{"compound": "TiO2", "space_group": "P42/nmc", "system": "at 4 GPa", "measured": "TiO2 (tetragonal) at ambient pressure: band gap 3.1 eV", "method": "DFT-HSE06", "computed energy gap [eV]": 3.97}